Computed values

Formula	Symmetry	System	measured	Method	Remark	Result
NiHf(BO3)2	R-3	bands: r2scan	-	constrained RPA (on r2SCAN's bands without spin)	-	repulsion U in the frontier d bands by constrained RPA 4.5 eV; Hund's coupling J in the frontier d bands by constrained RPA 0.61 eV; ratio U/W of the frontier d bands by constrained RPA 10.06; ratio of the cost of moving an electron between two ions to its orbitals' spread by hopping 13.20
CuPt-ordered AlGaAs2	-	-	-	r2SCAN+rVV10	-	formation energy -0.52 eV per atom
monoclinic ferric arsenate	-	-	density = 4.32 g/cm³ (monoclinic, single crystal, specific gravity)	r2SCAN	-	density 4.30 g/cm³; energy above competing phases -29 meV/atom; cohesive energy 4.61 eV/atom
KAuIn2S4	P-3m1	(01-13) surface	-	r2SCAN+rVV10	-	surface energy 0.48 J/m²
Ba7SiO4(BO3)3Br	P63mc	-	-	r2SCAN+rVV10	-	density 5.39 g/cm³; energy above competing phases -3 meV/atom; cohesive energy 6.25 eV/atom
rhombohedral Al4AgBaSi2	R-3m	-	-	PBEsol	-	volume 21.6 Å³ per atom
monoclinic MgTl2B4O10	P21/c	-	-	r2SCAN	-	calculated band gap 1.83 eV
tetragonal VMoO5 (vanadyl molybdate)	P4/n	-	-	r2SCAN+U	-	formation energy -2.15 eV per atom
triclinic In15PbO24	P-1	-	-	HSE06	-	calculated band gap 0.97 eV
rhombohedral Co8Li7C32O32I	R3m	-	-	r2SCAN	-	formation energy -0.80 eV per atom
Nb3Ni4P4S4	R3m	-	-	r2SCAN	the magnetic order is undecided	magnetic moment 0.06 μB per atom
trigonal La3Ge2C12	P-3m1	(0001) slab	-	r2SCAN+D4	-	surface energy 0.20 J/m²
α-sodium ferrite	-	-	-	r2SCAN	-	bulk modulus 127 GPa
monoclinic In3Ag8	C2/m	-	-	r2SCAN	-	shear modulus 21 GPa; Young's modulus 59 GPa
cubic RuNb3	Fm-3m	-	-	BEEF-vdW	-	volume 16.9 Å³ per atom
monoclinic Pt2GeSi	P21/m	-	-	PBEsol	-	shear modulus 68 GPa; Young's modulus 180 GPa
β′-molybdenum(VI) oxide	P21/c	-	-	r2SCAN+U	-	magnetic moment 0.00 μB per atom
orthorhombic ThPo2	Pnma	-	-	HSE06	-	calculated band gap 1.34 eV
monoclinic Ir23Nd4La6	C2/m	-	-	r2SCAN	-	formation energy -0.67 eV per atom
monoclinic Al4AuNa3Si8O24	P2	-	-	r2SCAN	-	shear modulus 83 GPa; Young's modulus 209 GPa
Li6SbAs	I41/amd	-	-	HSE06	-	calculated band gap 1.40 eV
rhombohedral In2C3O9	R-3c	-	-	HSE06	-	formation energy -1.45 eV per atom
half-Heusler SnPdHf	-	-	-	r2SCAN	-	formation energy -0.77 eV per atom
Gd15BiO24	R3	-	-	r2SCAN	-	density 7.79 g/cm³; energy above competing phases 113 meV/atom; cohesive energy 6.73 eV/atom